Simulation summary

DFT (PBE) predicts that HgZn2Sn3P6 in #115 has a volume per atom of 24.2 A^3/atom.

DFT (PBEsol) gives CdCoO2 in #166 (biaxially strained by -3.6% in the (11-20) plane) a unit cell dimension c of 15.52 Å, a crystal density of 7.812 g cm⁻³, an average nearest-neighbor distance ⟨d_NN⟩ of 2.081 Å, a minimum distance from O to its nearest neighbors of 2.018 Å, a longest center-to-vertex distance in the O coordination polyhedron of 2.345 Å and a strain component in the direction normal to (11-20) of 6.516 %.

r2SCAN meta-GGA predicts that AsB3O6 in #5 has a reciprocal of the direction-averaged inverse hole effective mass of 3.321 m_e.

PW91 predicts that NaLiTiCoO4 in #8 (+1.5% [001]/[010] shear strain) has a calculated bandgap of 0.19 eV.

MS2 gives Sr2TiPbO6 in #38 an effective mass of electrons of 0.42 m_e.

PBE+D3(BJ) gives VPt2Se4Te2 in P-3m1 (at 6 GPa) a volume change of -7.245 %.

vdW-DF-cx gives Li2TaSbO6 in R3 a compression modulus of 133 GPa.

PET-OMAD-S (machine-learned potential) gives ordered PbS0.25Se0.75 in #139 a volume per atom of 27.8 A^3/atom.